Simulation summary

compound  symmetry  system  functional  result
Ag4Ni5  I4/mmm  -  LDA  calculated band gap 0.00 eV
Mo2S3  #11  +1.5% [010] uniaxial strain  LAK  electronic density of states near the Fermi level (within about 0.2 eV) 0.402 states/eV per atom